DFT results

## gaseous RuCl2(CO)3⁺, doublet, cation of: tricarbonyldichlororuthenium
ωB97X-D3(BJ) results
net spin population on each carbon monoxide ligand by Hirshfeld partitioning: 0.00

## gaseous Ru(C2Me2)(CO)3⁺, doublet, cation of: (2-butyne)tricarbonylruthenium
ωB97X-D3(BJ) results
net spin population on each carbon monoxide ligand by Hirshfeld partitioning: 0.00

## gaseous RuBr(CO)2, name: bromodicarbonylruthenium
ωB97X-D3(BJ) results
net spin population on each carbon monoxide ligand by Hirshfeld partitioning: 0.00

## gaseous MnCl(CO)4⁻, doublet, anion of: tetracarbonylchloromanganese
ωB97X-D3(BJ) results
net spin population on each carbon monoxide ligand by Hirshfeld partitioning: 0.05

## gaseous RuCl2(CO)4⁺, doublet, cation of: tetracarbonyldichlororuthenium
ωB97X-D3(BJ) results
net spin population on each carbon monoxide ligand by Hirshfeld partitioning: 0.00

## gaseous WCp(CO)2(NO)⁺, doublet, cation of: dicarbonyl(cyclopentadienyl)(nitrosyl)tungsten
ωB97X-D3(BJ) results
net spin population on each carbon monoxide ligand by Hirshfeld partitioning: 0.17
Hirshfeld spin population on the nitrosyl ligand: -0.18

## gaseous RhCl(CO)3⁺, doublet, cation of: tricarbonylchlororhodium
ωB97X-D3(BJ) results
net spin population on each carbon monoxide ligand by Hirshfeld partitioning: 0.01